First-principles data

r2SCAN+rVV10 predicts that a film of CoSi2(110) (Fm-3m) on KZnF3(100) (Pm-3m) (remark: this method failed a lab check: work of separation) has a work of interfacial separation of 0.707 J/m2.

DFT-r2SCAN gives double perovskite Ca2AlTaO6 a density ρ of 5.76 g/cm³, a decomposition energy ΔE_d (compound minus competing phases) of -31 meV per atom and a cohesive energy E_c of 6.64 eV per atom.

r2SCAN+rVV10 with HSE06 band edges predicts that P-3m1 SnSe2(0001) on P63/mmc BaAgP(0001) has a VBM of SnSe2 relative to BaAgP of -1.28 eV and a CBM of SnSe2 relative to BaAgP of -0.742 eV.

r2SCAN+rVV10 gives monolayer ZrS2 contacted by VTe2 an ideal work of separation (unrelaxed) of 0.289 J/m2, an equilibrium interlayer distance d_eq of 3.37 Å, a work function Φ of the contact of 4.83 eV and an E_vac(with sheet) − E_vac(without sheet) of 0.505 eV.

r2SCAN+rVV10 predicts that Fm-3m NaBr(110) on P3221 SiO2(10-11), fit 2 has a shortest film–substrate distance of 2.14 Å.

r2SCAN with HSE06 band edges predicts that a WSi2/AlSb(110) stack (remark: this method failed a lab check: a barrier's change between two contacts on one III–V crystal; this method failed a lab check: a barrier's change between two nitrides or other such compounds on Si or Ge) has a Schottky barrier height for electrons of 0.812 eV and a Schottky barrier height for holes of 0.759 eV.

r2SCAN+rVV10 predicts that a film of Zn(0001) (P63/mmc) on BN(0001) (P63/mmc), coincidence cell 2 has a shortest film–substrate distance of 3.35 Å and an interface dipole of 0.683 eV.

r2SCAN+rVV10 predicts that a film of NiS(10-11) (R3m) on AlTaO4(010) (Pbcn) (remark: this method failed a lab check: work of separation) has a work of interfacial separation of 0.368 J/m2.

r2SCAN+rVV10 gives P4/mmm CoPt(100) on C2/m Al2O3(100) (remark: this method failed a lab check: work of separation) a work of interfacial separation of 0.757 J/m2.

r2SCAN+rVV10 predicts that a film of Te2O5(001) (P21) on Mg3Sb2(01-11) (P-3m1), coincidence cell 4 has a work of interfacial separation of 2.42 J/m2, a shortest film–substrate distance of 1.87 Å and an interface dipole of 0.589 eV.

r2SCAN+rVV10 gives BeGeAs2 in I-42d a mean atomic volume of 19.6 Å^3/atom.

r2SCAN+rVV10 predicts that Bi(0001) deposited on wurtzite-structured BeO(10−10) (remark: this method failed a lab check: a work of adhesion's change between two substrates) has a work of separation (WoS) of 0.280 J/m2, an adhesion work (no more than twice the surface energy of the metal) of 0.284 J/m2 and a θ_c of 95.0 deg.

r2SCAN+rVV10 gives a film of Ti2AlN(0001) (P63/mmc) on Bi2Se3O10(100) (C2/c) a shortest film–substrate distance of 1.76 Å and an interface dipole of -1.22 eV.

r2SCAN+rVV10 with HSE06 band edges gives Na2O(111) (Fm-3m) contacted by Cd(0001) (P63/mmc), coincidence cell 2 (remark: this method failed a lab check: a barrier's change between two metals on one substrate) a Schottky barrier height for electrons of 1.44 eV and a Schottky barrier height for holes of 2.15 eV.

r2SCAN+rVV10 gives a film of Ba4Ta2O9(0001) (P63/m) on YVO4(110) (I41/amd) a work of interfacial separation of 1.20 J/m2, a shortest film–substrate distance of 2.21 Å and an interface dipole of -3.57 eV.

r2SCAN+rVV10 predicts that a film of AlF3(01-12) (R-3c) on BaNiO3(11-20) (P63/mmc), coincidence cell 2 has a work of interfacial separation of 1.99 J/m2, a shortest film–substrate distance of 1.85 Å and an interface dipole of 3.25 eV.